* orthorhombic NiCuZn2 (space group Pmmm), -1.2% biaxial strain in the (010) plane: vdW-DF-cx (remark: without LO-TO splitting) ω_max(Γ) 260 cm-1